Nb3W6Mo2 [C2/m] was studied in PET-OMat-S (machine-learned potential) (remark: without LO-TO splitting), where its highest-frequency Γ mode without LO–TO splitting equals 250 1/cm.
orthorhombic Zr2WGe6 [C222] was studied in PET-OMat-S (machine-learned potential), where its lowest zone-center optical phonon frequency (negative if imaginary) equals 91.53 1/cm.
Within rev-vdW-DF2, rhombohedral Bi2S2Se [R-3m] is found to have a CBM effective mass of 0.17 mₑ.
C10H6As4O4 [Fmmm] (+2.4% biaxial strain in the (001) plane) was studied in rev-vdW-DF2, where its electronic DOS in a window of about ±0.4 eV centered on the Fermi energy equals 0.058 states/eV per atom.
Within r2SCAN, Zr6MoWN12 [Cm] (+1.5% uniaxial strain along [010]) is found to have a strain energy per atom of 2.751 meV per atom and a uniaxial stress (tension positive) of 4.933 GPa.
trigonal CrCdO6I [P-31c] (no spin) was studied in r2SCAN, where its volume per atom equals 12 A^3/atom.
Within MACE-MPA-0 (machine-learned potential), monoclinic CaSnZn2O4 [P2/m] (remark: without LO-TO splitting) is found to have a highest-frequency Γ mode without LO–TO splitting of 451 1/cm.
BaZrSn2O7 [C2] was studied in r2SCAN, where its formation energy per atom equals -2.5 eV atom⁻¹.
cubic Mo4Cr3WMn4In4 [P-43m] was studied in PBEsol, where its crystallographic density Dx equals 10.02 g cm⁻³, its mean nearest-neighbour distance equals 2.640 Å, its length of lattice vector a equals 6.149 Å and its average nearest-neighbor distance at the 14-coordinate In site equals 2.839 Å.
Within r2SCAN, tetragonal SrPtZnAs2 [I-4m2] is found to have an electronic DOS in a window of about ±0.2 eV centered on the Fermi energy of 0.407 states/eV per atom.
Within LDA, orthorhombic URh2Ga2 [Fmmm] is found to have a magnetic moment of 0.0 μB/atom.
tetragonal molybdenum digermanide was studied in LDA, where its electronic DOS in a window of about ±0.2 eV centered on the Fermi energy equals 0.252 states/eV per atom and its Fermi velocity averaged over the Fermi surface equals 3.863 10⁵ m/s.
Within MACE-MPA-0 (machine-learned potential), Sc5Sb4O [Immm] is found to have a volume per atom of 22 A^3/atom.
rhombohedral Y3TiCo8 [R3m] was studied in PET-OMat-S (machine-learned potential), where its elastic stiffness constant C44 equals 26.44 GPa, its VRH Poisson's ratio equals 0.372, its longitudinal acoustic velocity (polycrystalline average) equals 4.309 km s⁻¹, its transverse acoustic velocity vT in polycrystalline form equals 1.947 km s⁻¹ and its θD from elastic constants equals 268.1 K.
rhombohedral WRu4NiAl2 [R-3m] (-2.4% biaxial strain in the (10-10) plane) was studied in PET-OMAD-S (machine-learned potential), where its volume per atom equals 13 A^3/atom.
Within r²SCAN+D3(BJ), tetragonal CaRuAs [P4/nmm] is found to have an elastic stiffness constant C33 of 91.73 GPa, an elastic stiffness constant C44 of 40.41 GPa and a VRH Poisson's ratio of 0.262.
Within r²SCAN+D3(BJ), monoclinic NbSBr2 [C2] is found to have a volume per atom of 26 A^3/atom.
rhombohedral ZnAlPSe [R3m] was studied in HSE06, where its calculated VBM–CBM gap equals 2.9 eV.
Within r2SCAN, NbV3Co4Si4 [Pm] is found to have a calculated VBM–CBM gap of 0.0 eV.
tetragonal NiIn5 [I4/mcm] (+0.75% biaxial strain in the (001) plane) was studied in r2SCAN, where its strain perpendicular to the (001) plane equals -0.670 %.
Within OFR2, cubic RuIr3 [Pm-3m] is found to have a volume per atom of 14 A^3/atom.
Within SevenNet-l3i5 (machine-learned potential), rhombohedral Ca2Ag3Ga [R-3m] is found to have a formation energy per atom of -0.3 eV atom⁻¹.
Within r2SCAN, cubic RhCu7 [Fm-3m] is found to have a length of lattice vector a of 7.233 Å, a crystallographic density Dx of 9.616 g cm⁻³, a mean nearest-neighbour distance of 2.557 Å, a smallest first-neighbour distance of rhodium of 2.557 Å and a maximum first-shell bond length around rhodium of 2.557 Å.
Within PBEsol, rutile vanadium(IV) oxide (-1.5% uniaxial strain along [110]) is found to have a calculated VBM–CBM gap of 0.0 eV. Experimentally, unstrained VO2 (monoclinic) has a band gap of 0.7 eV (semiconducting phase below 68 C).
Within MACE-MPA-0 (machine-learned potential), tetragonal IrAuCd2In2 [P4/mmm] (remark: without LO-TO splitting) is found to have a highest-frequency Γ mode without LO–TO splitting of 155 1/cm.
trigonal WMo2S4Se2 [P3m1] was studied in HSE06+D3(BJ), where its calculated min. direct gap equals 1.072 eV.
Within evGW@r²SCAN, tetragonal K2CaBr4 [I4/mmm] is found to have a calculated min. direct gap of 7.635 eV.
Within r²SCAN+D3(BJ), monoclinic Ga2SeS [Cm] (-3% uniaxial strain along [100]) is found to have a volume per atom of 24 A^3/atom.
monoclinic magnesium wolframate (-0.5% biaxial strain in the (001) plane) was studied in PBEsol, where its CBM effective mass equals 2.40 mₑ.
double perovskite LiLa2TaO6 (at 6 GPa) was studied in TASK, where its calculated VBM–CBM gap equals 5.1 eV.
trigonal Si3GeC4 [P3m1] was studied in GFN1-xTB (tight binding), where its volume per atom equals 12 A^3/atom.
Li4CuBr5 [R3m] (-1% uniaxial strain along [11-20]) was studied in HSE06, where its calculated min. direct gap equals 3.359 eV, its strain energy per atom equals -0.132 meV per atom and its uniaxial stress (tension positive) equals -0.214 GPa.